Calculated properties

Q: What does HSE06 give for a neutral missing Bi atom (site 2 of 2) in Sc5SbBi4 in Immm, #71 (supercell of 30 atoms)?
A: The density of states within about 0.4 eV of the Fermi energy is 0.211 states/eV per atom.

Task: estimate the HSE06 result for a neutral Ga vacancy (site 1 of 3) in Ga3AlP3Sb in Pmm2 (32-atom cell, from the pure elements) (remark: doubtful: it includes the strain energy of another functional's geometry).
Answer: formation energy E_f 3.1 eV